Formula, System, Theory, Remark, Log10 of the uptake rate on Mo(110) over that on SiO2 (250 °C), Log10 of the uptake rate on Mo(110) over that on SiO2 (400 °C)
"bare molybdenum(110) versus amorphous SiO₂, OH coverage 4.1 nm⁻²", "initial uptake of MoCl5 after the inhibitor acetylacetone (enol) (100 Pa; a layer with a one-molecule gap in each cell wherever it stays), precursor partial pressure 10 Pa", transition-state theory on rev-vdW-DF2//r²SCAN+rVV10 (no better than guessing on published processes), "this method missed its lab check on sticking probabilities; first steps on ideal surfaces, not a film's selectivity; one patch of a glass that a learned potential made; the slab has a lower form; this approach missed its lab check on selectivity; uptake on Mo(110) may be too high; uptake on SiO2 may be too low", 2.0, 2.5